Simulation summary

(110)-oriented Heusler Zn2AgAu surface, 6.6 Å thick film
functional: r²SCAN+rVV10
remark: doubtful: it includes the strain energy of another functional's geometry
surface energy per unit area: 1.1 J m⁻²

(010)-oriented Nb2SC surface (Imm2, no. 44), 7.9 Å thick film
functional: PET-MAD-S 1.6 (machine-learned potential)
surface energy per unit area: 2.4 J m⁻²

(11-20)-oriented AsP surface (R3m, no. 160), 5.4 Å thick film
functional: revTPSS
remark: doubtful: it includes the strain energy of another functional's geometry
surface energy per unit area: 0.5 J m⁻²

(11-20)-oriented GaInSb2 surface (P3m1, no. 156), 4.5 Å thick film
functional: GGA-PBE
remark: doubtful: it includes the strain energy of another functional's geometry
surface energy per unit area: 0.3 J m⁻²

Na3Ag2F5 (Immm), (010) surface, 4.9 Å film
functional: SevenNet-0 (machine-learned potential)
surface energy per unit area: 0.3 J m⁻²

(010)-oriented Ga5AlAs6 surface (Cm, no. 8), 18.3 Å thick film
functional: GGA-PBE
surface energy per unit area: 0.6 J m⁻²

SrMn2As2 (P-3m1), (11-20) surface, 4.0 Å film
functional: GGA-PBEsol
remark: not the ground state
surface energy per unit area: 0.9 J m⁻²

(11-20)-oriented NbTaC surface (P3m1, no. 156), 7.8 Å thick film
functional: GGA-PBE
remark: doubtful: it includes the strain energy of another functional's geometry
surface energy per unit area: 3.2 J m⁻²

(100)-oriented ZrHfSe4 surface (I-4m2, no. 119), 10.5 Å thick film
functional: MACE-MPA-0+D3(BJ) (machine-learned potential)
surface energy per unit area: 0.4 J m⁻²

Pb3SnSeTe3 (P4/mmm), (110) surface, 6.4 Å film
functional: GGA-PBE
surface energy per unit area: 0.1 J m⁻²

(001)-oriented ThGe2 surface (Cmcm, no. 63), 6.0 Å thick film
functional: GGA-PBEsol
surface energy per unit area: 1.3 J m⁻²

(11-20)-oriented Hg2STe surface (R3m, no. 160), 8.8 Å thick film
functional: r²SCAN
surface energy per unit area: 0.1 J m⁻²

(111)-oriented Ni surface, 10.2 Å thick film
functional: DFT-LDA
remark: doubtful: it includes the strain energy of another functional's geometry
surface energy per unit area: 2.5 J m⁻²
experimental value: Ni (Fm-3m): mean surface energy 2.28 J/m²

(11-20)-oriented Cu2AgCo surface (P-6m2, no. 187), 6.5 Å thick film
functional: GGA-PBEsol
surface energy per unit area: 1.5 J m⁻²

(001)-oriented tetragonal WSi2 surface (I4/mmm, no. 139), 11.7 Å thick film
functional: MACE-MPA-0 (machine-learned potential)
surface energy per unit area: 2.2 J m⁻²

BaAg2TiSe4 (I222), (001) surface, 12.6 Å film
functional: GGA-PBEsol
surface energy per unit area: 0.3 J m⁻²